Simulation summary

1. orthorhombic Cs2H2FCl3 in Fmm2, no. 42, uniaxially strained by -2.4% along [100]: M06-SX calculated band gap 6.2 eV
2. monoclinic K2ScSbTe3S in Pm, no. 6, uniaxially strained by +1.2% along [001]: HSE calculated band gap 1.9 eV
3. tetragonal AlB2As3 in I-4m2, no. 119, under an applied pressure of 5 GPa: HSE calculated band gap 1.3 eV
4. trigonal Mg3SSe2 in P3m1, no. 156: HSE calculated band gap 3.7 eV
5. trigonal Ta2Sn2S7Se in P3m1, no. 156, uniaxially strained by -1.5% along [11-20]: r²SCAN+SOC calculated band gap 0.0 eV
6. triclinic CuAgGa2Se2Te2 in P1, no. 1: HISS calculated band gap 1.7 eV
7. monoclinic TiGeN2O in Cc, no. 9: WC calculated band gap 2.6 eV
8. Pb3SnS4 in Amm2: GW (G₀W₀@PBE) calculated band gap 1.0 eV
9. orthorhombic PdPtSe2 in Pmmm, no. 47, using the PdPtS2 cell parameters: HSE (remark: doubtful) calculated band gap 0.5 eV
10. trigonal MgHgZn2Te4 in P3m1, no. 156, -3% biaxial strain parallel to (0001): GGA-PBEsol calculated band gap 0.4 eV
11. triclinic CsMgBeCl5 in P1, no. 1: DFT-LDA calculated band gap 4.9 eV
12. tetragonal Y2SnN2 in I4/mmm, no. 139: WC calculated band gap 0.0 eV
13. rhombohedral Li5HF4 in R-3m, no. 166, +1% biaxial strain parallel to (0001): HSE calculated band gap 6.5 eV
14. P2S3 in Pnma: r²SCAN+D3(BJ) calculated band gap 0.9 eV
15. tetragonal rubidium tellurate in I4/mmm, no. 139: HSE calculated band gap 2.9 eV
16. orthorhombic Zr2Fe2Al in Immm, no. 71: DFT-LDA calculated band gap 0.0 eV
17. hexagonal KAgTe in P6_3/mmc, no. 194: HSE calculated band gap 1.4 eV
18. hexagonal SrCo3AlGa in P6_3/mmc, no. 194: HSE calculated band gap 0.0 eV
19. BaNiO3 in P63mc, +3% uniaxial strain along [11-20]: mBEEF calculated band gap 1.9 eV
20. orthorhombic CuSbS in Pmn2_1, no. 31: HSE calculated band gap 0.0 eV
21. ZrMo2S8 in P-3m1: r²SCAN calculated band gap 0.7 eV
22. InSbSeTe2 in C2/m: HSE06+D3(BJ) calculated band gap 0.2 eV
23. rhombohedral YAuS2 in R-3m, no. 166: DD-r²SCANH calculated band gap 3.2 eV
24. triclinic AlPS3Se in P1, no. 1, +1.6% biaxial strain parallel to (001): PBEsol0 calculated band gap 3.8 eV